Computed values

- hydroxyl-covered α-Al2O3(0001) surface bearing 15.3 bridging OH groups nm⁻², reaction O-H* + (O)2BCl* → (O)3B* + HCl (later ligand exchange; following O-H* + BCl3 → O-BCl2* + HCl and then O-H* + O-BCl2* → (O)2BCl* + HCl; the grafted B is bonded to two O and one OH of the surface), A = 1.37 nm² per surface cell: HSE06-D3(BJ)//r2SCAN+rVV10 (remark: not checked against measurements) reaction energy to the separated products 0.43 eV, surface reaction energy excluding product desorption -0.12 eV, energy needed to release the adsorbed product into the gas phase 0.55 eV
- CH3C(O)CHCCH2* → CH3CCHCCH2* + O* on η2-CuAl(001) (Al/Cu-terminated, axis convention b < c < a): RPBE//rev-vdW-DF2 (remark: not checked against measurements) energy of reaction with all species adsorbed separately -0.33 eV
- the reaction CH3OH* → CH2OH* + H* on Rh(111) precovered with 2.5 Me-amd per nm², 1.57 nm² cell, Me-amd: N,N'-dimethylacetamidinate: optB88-vdW//rev-vdW-DF2 (remark: not checked against measurements) energy of reaction with all species adsorbed separately 0.10 eV
- organosilicate glass (SiCOH) with CH2 as a quarter of its bridges (modelled as Si32C16O48H32), reaction Si-O + H2S → Si-SH + H-O of one molecule with one Si-O bond, lowest found in a search over such bonds: r2SCAN+rVV10 (remark: this method missed its lab check on reaction energies; the glass is a bond-switching model) reaction energy relative to the gas-phase molecule and the pristine glass (negative = exothermic) 0.33 eV